First-principles data

| formula | symmetry | functional | remark | volume [Å3/atom] |
|---|---|---|---|---|
| tetragonal Au$_{3}$Ni$_{5}$ | I-4m2 | HSE06 hybrid DFT | doubtful | 14 |